Computed values

Compound, System, Functional, Net spin on all the Hf atoms [electrons], Net spin on all the O atoms [electrons]
monoclinic HfO2, "Hf interstitial (Hf_{i}), defect charge +3, electron spin 1/2, point symmetry ~C1", HSE06, 0.74, 0.26